Simulation summary

GeN in Pbca, no. 61 | r²SCAN | net magnetic moment 0.0 μB/atom